DFT results

Cr3Si-type Nb₃Pt, neutral Vac_Pt, 32 atoms/cell; LDA; average DOS within approximately ±0.4 eV of the Fermi level: 1.103 states/eV per atom